- EuB2H6 (space group C2/m): DFT (r2SCAN) net magnetization 0.78 μB per atom
- Cs2Y2USe6 (space group C2/m): r2SCAN+rVV10 net magnetization 0.00 μB per atom
- Hf3NbMn8 (space group P3m1): DFT (r2SCAN) net magnetization 0.00 μB per atom
- Zr5In3Ga (space group P6_3/mcm): DFT (r2SCAN) net magnetization 0.00 μB per atom